Computed values

## amorphous ternary oxide containing indium and gallium in a mole ratio of 1 to 1, O atom (bonded to 2 In and 1 Ga at 1.79 to 2.12 Å), defect-free, quenched sample 5
r2SCAN with semicore states results
remark: such values missed their lab check; a learned potential made the glass
¹⁷O NMR quadrupolar coupling parameter C_Q: 5.60 MHz

## monoclinic HfO2 [P21/c], C on O's site next to Mg on Hf's site, charge -1, spin 1/2, on the O site with 3 Hf at a mean 2.08 Å, about C1 symmetry
DD-PBE0 on HSE06 geometries results
remark: this charge is never the stable one
sum of C atomic spin populations: 0.64 electrons
sum of Hf atomic spin populations: 0.10 electrons
sum of Mg atomic spin populations: 0.01 electrons
sum of O atomic spin populations: 0.25 electrons

## bare Si<sub>0.5</sub>Ge<sub>0.5</sub>(100) slab with surface dimers buckled in a p(2 × 2) pattern, Ru atom (in O3Ru; bonded to 3 O, and to Si and 2 Ge of the surface) of reacted RuO4 (split into ORu (on Ge and Si), 2 × O (on Ge and Si) and O (on Si)), coverage 0.82 per nm²
PBEsol ΔSCF on r2SCAN+rVV10 geometries results
remark: not checked against measurements; one random arrangement of the alloy; other products may be lower; less sure for a transition metal in a compound
Ru 3d5/2 XPS peak shift in binding energy, referenced to Ru with 4 bonded O neighbours in RuO<sub>4</sub> vapour: -10.45 eV

## clean anatase-TiO<sub>2</sub>(101) slab, Cl atom (bonded to Al) of intact adsorbed AlCl3, coverage 0.86 per nm²
r2SCAN on r2SCAN+rVV10 geometries results
Bader charge on Cl in the ground state: -0.80 e
Q<sub>Bader</sub> of Cl (final state, incl. core-hole charge): 0.05 e
adsorbate Bader electron gain in the core-hole state (overstates charge transfer): 0.13

## interstitial H near the interface of orthorhombic Hf0.5Zr0.5O2(100) on amorphous Al2O3, 0.2 Å into the orthorhombic Hf0.5Zr0.5O2 from interface 2, bonded to 1 O at charge +1, bonded to 1 Al at charge -1
r2SCAN results
remark: one site in one model; its depth differs with its charge; the same calculation in HSE06 missed its lab check
position of the +1/-1 level above the valence-band top of orthorhombic Hf<sub>0.5</sub>Zr<sub>0.5</sub>O<sub>2</sub>: 2.93 eV

## pristine Co(0001), N atom (bonded to 3 H, and to Co of the surface) of intact adsorbed NH3, coverage 1.19 per nm²
r2SCAN ΔSCF on r2SCAN+rVV10 geometries results
remark: not checked against measurements
XPS chemical shift of N 1s vs. N bonded to 3 H in NH<sub>3</sub>(g) (adsorbate-free surface work function added): -0.57 eV
initial-state N 1s binding energy shift (vs. N bound to 3 H in gaseous NH<sub>3</sub>, work function of the adsorbate-free surface added): 2.83 eV
final-state (FS) term of the N 1s CLS (ref. N bound to 3 H in NH<sub>3</sub> gas, adsorbate-free surface WF added): -3.40 eV

## tantalum hemicarbide (Ta<sub>2</sub>C) [P-3m1], F<sub>i</sub> center, under 1 bar of F2, if no compound forms
RPBE on rescaled r2SCAN geometries results
remark: not checked against measurements; beyond the dilute limit, so only a formal value
log10 of the fluorine solubility (atoms per host atom) at 100 °C: -1.5

## H<sub>2</sub>O<sub>2</sub> adsorption complex on clean Cu(100), coverage 0.99 per nm², intact
r2SCAN+rVV10 results
remark: this method missed its lab check; at best metastable, as a reacted form is lower in r2SCAN+rVV10
ΔE<sub>ads</sub> (negative means binding): -0.62 eV

## SiH<sub>3</sub>CH<sub>3</sub>* → SiH<sub>2</sub>CH<sub>3</sub>* + H* step on Si-terminated t-MoSi<sub>2</sub>(112) at a (CH<sub>3</sub>)<sub>3</sub>CN precoverage of 2.4 nm⁻², 1.65 nm² cell
rev-vdW-DF2 results
remark: not checked against measurements
reaction energy with each species adsorbed separately: -0.63 eV

## α-Al2O3 [R-3c], C on Al's site, net spin 0 μB at charge -1 and 1 μB at charge -2, in a metastable form at charge -1
HISS results
remark: it has rearranged away from the named sites; one charge is never the lowest (negative U); one vibration describes it poorly; such barriers missed their lab check, and real ones can be far lower
Marcus-theory energy barrier to hole capture, initial charge -2: 1.41 eV

## amorphous ternary oxide containing gallium and zinc in a mole ratio of 5 to 1, Zn atom (neighbours O at 1.90, 1.95 and 1.98 Å; nearest metal Ga at 3.02 Å; 2.55 Å from the defect) at interstitial H (charge +1; as a hydroxyl; nearest metals Ga at 2.3 Å, Ga at 2.5 Å, Zn at 2.6 Å, Ga at 2.6 Å and Zn at 3.1 Å)
HSE06 ΔSCF on r2SCAN geometries results
remark: not checked against measurements; a learned potential made the glass; without the cell's charged background, about 0.2 eV higher per unit of positive charge
Zn 2p chemical shift in binding energy, referenced to the average of all Zn sites in the defect-free film: 0.72 eV

## Tm-doped tetragonal (P42/nmc) Hf<sub>0.5</sub>Zr<sub>0.5</sub>O<sub>2</sub> with Tm on 6.25% of cation sites and compensating vacancies on 1.56% of O sites, stress-free, one quasi-random Hf15Zr15Tm2O63 cell
r2SCAN+rVV10 results
mass density: 8.394 g/cm³
effective polar-mode frequency: 202 cm-1

## a free-standing (111) film of 6 cation layers cut from polar orthorhombic (Pca21) Hf0.5Zr0.5O2, polar axis c, Hf and Zr in alternate planes, with 1 × (OH⁻ added on the positive face and H⁺ added on the negative face), doped with 1 Si for Hf per 45 Å² cell, dopants in the outermost cation layer at the polarization's positive face
PBEsol on r2SCAN+rVV10 geometries results
remark: the same calculation in r2SCAN+rVV10 missed its lab check
ΔE<sub>seg</sub> of Si from the film centre (favourable if < 0): -1.250 eV per Si

## HZO (HfZrO<sub>4</sub>) [Pc], C<sub>O</sub>–H<sub>i</sub> pair, on the O site with 2 Hf + 2 Zr neighbours at a mean 2.19 Å, net spin 1 μB at charge 0 and 0 μB at charge -1, in a metastable form at charge 0
DD-r2SCAN results
remark: one charge is never the lowest (negative U); the host also self-traps holes; from an extrapolated curve; such barriers missed their lab check, and real ones can be far lower
classical hole capture barrier at charge -1 from the configuration coordinate diagram: 1.03 eV

## α-quartz GeO2 [P3121], S on O's site, net spin 0 μB at charge +2 and 1 μB at charge +1, in a metastable form at charge +2
r2SCAN results
remark: the same atoms are lower as another defect
generalized coordinate change ΔQ, charge states +2/+1: 9.69 amu^½ Å
ΔR<sub>max</sub> between charge states +2 and +1: 1.14 Å

## bare C54-TiSi2(001), Cl atom (bonded to Ti of the surface; Cl-surface Ti 2.31 Å; one of 2 alike) of reacted GeCl4 (split into Ge (on Si) and 4 × Cl (on Ti)), coverage 0.64 per nm²
RPBE ΔSCF on r2SCAN+rVV10 geometries results
remark: its lab check passed, but had no case like this; the thin slab distorts; the surface is metastable, as it has a lower form; other products may be lower
Cl 2p3/2 binding energy (referenced to the Fermi level, calibrated to one measured line): 198.30 eV

## titanium silicon carbide (Ti<sub>3</sub>SiC<sub>2</sub>) [P6<sub>3</sub>/mmc], vacancy-mediated migration of La, on Si's site, paired with a vacancy of Si
RPBE on r2SCAN geometries results
remark: not checked against measurements; activation energies built on it missed their lab check
migration energy in the (001) plane: 0.62 eV
highest transition-state energy among the impurity hops, referenced to the ground-state impurity–vacancy complex: 0.37 eV

## indium aluminum phosphide (InAl<sub>3</sub>P<sub>4</sub>) [P-43m], C<sub>Al</sub> center, an ordered alloy
DD-RSH-CAM results
remark: this method missed its lab check on levels
PL FWHM (300 K, hole capture, initial charge 0): 0.53 eV

## InF<sub>3</sub>(01-12), ligand transfer F* + AlCl3 → Cl* + AlFCl2, which hands Cl to a top In atom (originally bonded to 6 F), 1.17 nm² cell
r2SCAN+rVV10 results
transition-state Bader charge of the reacting F atom: -0.86 e
transition-state Bader charge of the reacting Al atom: 2.54 e
transition-state Bader charge of the reacting Cl atom: -0.61 e

## amorphous ternary oxide containing indium and gallium in a mole ratio of 1 to 2, O atom (bonded to 2 In and 1 Ga; to 3 In and 1 Ga without the defect; 2.61 Å from the defect) at interstitial H (charge +1; as a hydroxyl; nearest metals Ga at 2.4 Å, In at 2.6 Å, In at 2.7 Å, In at 2.9 Å and Ga at 3.1 Å)
HSE06 on r2SCAN geometries results
remark: such values missed their lab check; a learned potential made the glass
¹⁷O NMR quadrupolar coupling parameter C_Q: 5.62 MHz

## aqueous-phase rupture of the Si-H bond of Si(OSiH<sub>3</sub>)<sub>2</sub>(SiH<sub>3</sub>)-H (Si native oxide cluster) by OH⁻ accompanied by N(CH<sub>3</sub>)<sub>4</sub>⁺, 3 further explicit waters, etchant at 1 mol/L, its parts already together, associative path
ωB97M-V/SMD//B3LYP-D4 results
remark: this method missed its lab check; in ωB97M-V/SMD it lies below a neighboring minimum, so is no barrier from that side
ΔG(separated reactants → H-transfer TS3) at 25 °C: 1.4 kJ/mol

## aqueous-phase Si–N bond scission by F⁻/NH<sub>4</sub>⁺ in the SiN_x model cluster Si(NHSiH<sub>3</sub>)F<sub>2</sub>-NHSiH<sub>3</sub>, 3 further explicit waters, etchant at 1 mol/L, its parts already together, associative path
LC-ωPBE-D3(BJ)/SMD//B3LYP-D4 results
remark: this method missed its lab check; a lower path may exist; ωB97M-V's Si-N barriers are far below those from measured etch rates
activation free energy at 25 °C (largest rise from the reactants or any earlier minimum): 53.2 kJ/mol
per-bond log10 TST rate (rate in s⁻¹) for 1 M preassociated etchant at T = 25 °C: 3.5

## thermal atomic layer deposition of iridium on Ir(111) from IrCp(cod) followed by HI and then H<sub>2</sub>, doses: 10 Pa for 2 s then 100 Pa for 10 s then 100 Pa for 10 s, with 5 s purges, cod: 1,5-cyclooctadiene
a mean-field microkinetic model on optB88-vdW//rev-vdW-DF2 (worse than guessing on published processes) results
remark: this model missed its lab check; the model has no sink for the precursor's carbon, so any that stays limits growth; no growth of Ir, with solid C favoured; that may be false, as this functional puts deposition too far uphill
net Ir GPC at 200 °C: 0.00 atoms/nm²

## MgO [Fm-3m], Sc on Mg's site next to Sc on Mg's site, charge 0, spin 1, about D2h symmetry, nucleus: O with 5 Mg at 2.07 to 2.12 Å and 1 Sc at 2.25 Å, 2.25 Å from the atom with the most spin, mean of 4 alike
r2SCAN on HSE06 geometries results
remark: the sign means little, as η is near 1
C<sub>Q</sub>(¹⁷O): 0.29 MHz

## gaseous SiOF, name: fluorooxosilicon
binary-encounter-Bethe (BEB) theory on G0W0 levels//ωB97X-D3(BJ) results
remark: not checked against measurements
electron impact energy at maximum σ<sub>ion</sub>: 90 eV

## silicon (100) surface in the 2×1 reconstruction with one chlorine atom at each end of every dimer, etch step FNO(g) → F (held as an anion, near the surface but with no covalent bond to it) + NO (near the surface, with no covalent bond to it), with none of the surface's bonds parted, where the NO is held as a cation (the first reaction of FNO near the Si-Si back bond of (*Si)2(*SiCl)SiCl), 1.18 nm² cell
HSE06-D3(BJ)//r2SCAN+rVV10 results
remark: r2SCAN+rVV10 missed its lab check on barriers; a lower path may exist; another bond may react more easily; the saddle may be that of another motion
activation energy from the adsorbed state: 0.02 eV
ΔE<sub>TS</sub> vs. isolated reactants: 0.07 eV
reverse activation energy: 0.03 eV
overall E<sub>a</sub> (max. rise from any state to a later state): 0.07 eV

## a Si dangling bond (backed by three Si) near the interface of HfSiO4 on Si(001), 0.5 Å into the Si from interface 2, the lower (001) face of Si against HfSiO4, total charge 0, reaction: Si• + HF → Si-F + H
r2SCAN+rVV10 + transition-state theory with a kT/h prefactor results
remark: one path at one site in one model; the released atom ends up bonded, not free; not checked against measurements
log10 of the forward rate constant (s⁻¹) from the ZPE-corrected barrier at 125 °C: -2.8
log10 of the forward rate constant (s⁻¹) from the ZPE-corrected barrier at 400 °C: 3.8
log10 of the reverse-reaction rate per second with zero-point vibrational energy correction, 125 °C: -7.4
log10 of the reverse-reaction rate per second with zero-point vibrational energy correction, 400 °C: 1.2

## amorphous Ga-Zn oxide (Ga:Zn = 1:1), O atom (bonded to 2 Ga and 2 Zn; to 2 Ga and 1 Zn without the defect; 2.44 Å from the defect) at an O vacancy holding two H (charge +2; as one H on metal and a hydroxyl; the missing O was bonded to 2 Ga and 1 Zn; nearest metals Ga at 1.7 Å, Ga at 1.9 Å, Zn at 2.3 Å, Zn at 2.7 Å and Ga at 3.4 Å)
r2SCAN results
remark: not checked against measurements; a learned potential made the glass; without the cell's charged background, about 0.2 eV higher per unit of positive charge; with the core hole its sign may differ
ΔE<sub>B</sub>(O 1s, initial state) with respect to the pristine-film O average: 0.78 eV
initial-state O 1s core-level binding energy shift relative to the same atom in the defect-free structure: 0.55 eV

## an adatom of Pd on free-standing monolayer 1T-PtS2
HSE06 results
remark: such values missed their lab check
donor level (+1/0) above E<sub>v</sub>: 0.81 eV
donor level (+1/0) below E<sub>c</sub>: 1.88 eV
vacuum-referenced (+1/0) charge transition level: -6.21 eV

## the gas-phase dissociative ionization e⁻ + Nb(O)HEt2 → Nb(O)HEt + C2H5⁺ + 2 e⁻
r2SCAN-D4//ωB97X-D3(BJ) results
remark: not checked against measurements
thermochemical threshold at 0 K: 10.94 eV

## monoclinic (P21/c) Hf0.5Zr0.5O2 with Li on 6.25% of the cation sites and compensating vacancies on 4.69% of the O sites, stress-free, one quasi-random Hf15Zr15Li2O61 cell
r2SCAN+rVV10 results
mass density: 7.558 g/cm³
effective polar-mode frequency: 346 cm-1

## amorphous In-Ga-Zn-O (In:Ga:Zn = 2:1:1), Ga atom (bonded to 4 O; to 5 O without the defect; 2.95 Å from the defect) at an O vacancy holding one H (charge +1; as H on metal; the missing O was bonded to 1 In, 2 Ga and 1 Zn; nearest metals Ga at 1.8 Å, Zn at 1.8 Å, In at 2.2 Å, Ga at 2.9 Å and In at 3.7 Å)
HSE06 on r2SCAN geometries results
remark: such values missed their lab check; a learned potential made the glass
⁷¹Ga quadrupole coupling C_Q (eQV_zz/h): 20.7 MHz